Calculated properties

DFT (PBE) predicts that Hf2Zr3N5 (space group No. 71) (remark: doubtful: it includes the strain energy of another functional's geometry) has a formation energy per atom of -1.80 eV per atom.
PBE+D3(BJ) predicts that a neutral H interstitial in alpha-SnO (space group P4/nmm) (32-atom cell) has an electronic density of states near the Fermi level (within about 0.4 eV) of 0.071 states/eV per atom.
PET-OMat-S (machine-learned potential) gives SnSi5C2 (space group P-42m) a formation energy per atom of 0.38 eV per atom.
r2SCAN meta-GGA predicts that a carbon dopant on a nitrogen site (C_N) in Sr2NBr (space group No. 166) (1/7 substitution) has a computed largest Eg near the Fermi energy of 0.779 eV and a computed energy gap between occupied and unoccupied states of 0.779 eV.
r2SCAN meta-GGA predicts that a lithium dopant on a copper site (Li_Cu) in S-phase MgCuAl2 (25% Li doping) has an electronic density of states near the Fermi level (within about 0.4 eV) of 0.257 states/eV per atom.
r2SCAN meta-GGA predicts that the (11-20) In5P2As3 surface (space group No. 160) (4.3 Å thin film) has an electron affinity of 3.50 eV.
r2SCAN meta-GGA predicts that BaSrCu4O4 (space group No. 119) (remark: doubtful) has a hole effective mass (harmonic mean over directions) of 1.569 m0.
DFT (PBEsol) predicts that the (001) PtGe2 surface (space group No. 58) (5.8 Å thin film) has a surface energy γ of 1.13 J/m².